copper (Cu) (space group Fm-3m, cubic), Cl_Cu-N_i pair, 108-site supercell, 3.25 Å apart, sharing no host neighbours, N beside 6 Cu | r2SCAN (remark: not checked against measurements) | binding energy Eb (positive values indicate an attractive interaction) 0.331 eV